{"compound": "pristine am-InGaZnO₄ surface", "system": "In atom (in C6H15InN; bonded to 2 C and N, and to O of the surface) of reacted (3-dimethylaminopropyl)dimethylindium (split into C6H15InN (on O) and CH3 (on In)), surface concentration Γ = 0.86 nm⁻²", "method": "HSE06 ΔSCF on r2SCAN+rVV10 geometries", "remark": "not checked against measurements; one small patch, and a learned potential made the glass; other products may be lower", "core-level In 3d5/2 binding-energy shift (relative to In bonded to 3 C and N in gaseous InMe2(dmp)) [eV]": 1.28}
{"compound": "surface-fluorinated bixbyite In₂O₃(111) (3.4 F_br/nm²)", "system": "surface In atom (bonded to 3 O and 3 F; 1.5 Å below the surface's top heavy atom)", "method": "HSE06 ΔSCF on r2SCAN+rVV10 geometries", "remark": "its lab check passed, but had no case like this", "core-level In 3d5/2 binding-energy shift (relative to the substrate's own line) [eV]": 0.99}